Compound & Case & Theory & Remark & ΔE$_{ads}$ for the molecularly adsorbed state (negative = stable) [eV] \\
\hline
a-Si$_{3}$N$_{4}$ with an areal density of 4.3 per nm² for NH$_{2}$ and 4.3 per nm² for NH & tricarbonyl(2,3-dimethylbutadiene)ruthenium adsorbed on a full inhibitor layer of acetic acid (bound by AcOH + NH2* → C2H3O2* + NH3; 4.3 per nm²), less one molecule per cell,, 1.16 nm² of surface per supercell & HSE06-D3(BJ)//r2SCAN+rVV10 & not checked against measurements; one patch of a glass that a learned potential made; the slab has a lower form & -0.82 \\
clean (110) facet of W & bis(cyclopentadienyl)dimethylhafnium adsorbed on a full inhibitor layer of acetic acid (bound by AcOH → C2H3O2* + ½ H2; 7.4 per nm²), 1.48 nm² of surface per supercell & optB88-vdW//r2SCAN+rVV10 & not checked against measurements & -0.63 \\
amorphous Al2O3 with 7.2 OH per nm² & (ethylcyclopentadienyl)(pyrrolyl)ruthenium adsorbed, 1.11 nm² cell & rev-vdW-DF2//r2SCAN+rVV10 & not checked against measurements; one patch of a glass that a learned potential made; the slab has a lower form & -1.84 \\
amorphous SiO2 with 4.1 OH per nm² & tetrakis(dimethylamido)titanium adsorbed on a full inhibitor layer of bis(dimethylamino)dimethylsilane (bound by SiMe2(NMe2)2 + H* → SiC4H12N* + C2H7N; 2.1 per nm²), less one molecule per cell,, 1.45 nm² cell & ωB97M-V//r2SCAN+rVV10 & not checked against measurements; one patch of a glass that a learned potential made; the reference layer relaxed to a lower form; the slab has a lower form & -0.85 \\
amorphous WO3 with 4.1 OH per nm² (a model of tungsten's native oxide) & bis(cyclopentadienyl)ruthenium adsorbed, 1.46 nm² cell & r2SCAN+rVV10 & not checked against measurements; one patch of a glass that a learned potential made & -1.01 \\
bare Si(100), with buckled dimers (p(2×2)) & PCl3 adsorbed, 1.18 nm² cell & r2SCAN+rVV10 & - & -1.09 \\
clean (110) facet of Mo & MoCl5 adsorbed on a full inhibitor layer of acetone (bound by acetone → C3H5O* + ½ H2; 4.6 per nm²), 1.54 nm² of surface per supercell & optB88-vdW//r2SCAN+rVV10 & not checked against measurements; the adsorbed precursor is ionized, so this holds only at about one per cell & -1.68 \\
clean (0001) facet of Ru & bis(ethylcyclopentadienyl)ruthenium adsorbed on a full inhibitor layer of butanal (bound by butanal → C4H7O* + ½ H2; 3.8 per nm²), 1.57 nm² of surface per supercell & optB88-vdW//r2SCAN+rVV10 & not checked against measurements & -0.97 \\
clean TiN(100) & Mo(C6H6)2 adsorbed on a full inhibitor layer of bis(dimethylamino)dimethylsilane (bound by SiMe2(NMe2)2 → SiC4H12N* + C2H6N*; 1.1 per nm²), less one molecule per cell,, 1.78 nm² of surface per supercell & rev-vdW-DF2//r2SCAN+rVV10 & not checked against measurements; a structure isn't fully relaxed; its electronic state is in doubt & -0.79 \\
clean (111) facet of Pt & tetrakis(dimethylamido)hafnium adsorbed on a full inhibitor layer of ethanol (bound by EtOH → C2H5O* + ½ H2; 4.2 per nm²), less one molecule per cell,, 1.67 nm² of surface per supercell & r2SCAN+rVV10 & not checked against measurements & -1.56 \\
amorphous TiO2 with 4.1 OH per nm² & bis(ethylcyclopentadienyl)ruthenium adsorbed on a full inhibitor layer of 3-hexyne (bound by hexyne + H* → C6H11*; 2.7 per nm²), 1.46 nm² cell & r2SCAN+rVV10 & not checked against measurements; one patch of a glass that a learned potential made & -0.68 \\
clean (0001) facet of Co & WCl5 adsorbed, 0.84 nm² of surface per supercell & r2SCAN+rVV10 & its electronic state is in doubt & -4.16 \\
bare Cu(111) & tetrakis(dimethylamido)hafnium adsorbed on a full inhibitor layer of butyl(dimethylamino)dimethylsilane (bound by SiMe2(nBu)(NMe2) → SiC8H20N* + ½ H2; 1.3 per nm²), 1.48 nm² cell & optB88-vdW//r2SCAN+rVV10 & not checked against measurements & -1.09 \\
amorphous MoO3 with 4.1 OH per nm² (a model of molybdenum's native oxide) & bis(acetylacetonato)dioxomolybdenum adsorbed, 1.46 nm² cell & ωB97M-V//r2SCAN+rVV10 & not checked against measurements; one patch of a glass that a learned potential made & -1.60 \\
amorphous Ta$_{2}$O$_{5}$ film surface with an areal OH density of 4.7/nm² & HfCl4 adsorbed on a full inhibitor layer of ethanol (bound by EtOH + OH* → C2H5O* + H2O; 4.7 per nm²), less one molecule per cell,, 1.27 nm² of surface per supercell & ωB97M-V//r2SCAN+rVV10 & not checked against measurements; one patch of a glass that a learned potential made; the slab has a lower form & -1.56 \\
amorphous HfO$_{2}$ with a surface F density of 6.7 nm⁻² & MoF6 adsorbed, 1.19 nm² of surface per supercell & rev-vdW-DF2//r2SCAN+rVV10 & not checked against measurements; includes a rearrangement of the surface; one patch of a glass that a learned potential made; the slab has a lower form & -1.06 \\